DFT results

HfTiSe4 (space group P-3m1)
functional: GGA-PBE
DOS within ~0.4 eV of EF: 0.219 states/eV per atom

In3AlGaN2Sb3 (space group Cm), (010)-oriented surface, slab thickness = 8.0 Å
functional: r2SCAN meta-GGA
ionization potential (IP): 4.81 eV

ScInN2 (space group R-3m)
functional: GGA-PBE
lowest Γ-point phonon frequency excluding acoustic modes (imaginary reported as negative): 97.30 1/cm

RuRh2Al3 (space group P-3m1)
functional: GGA-PBE
bulk modulus K: 201 GPa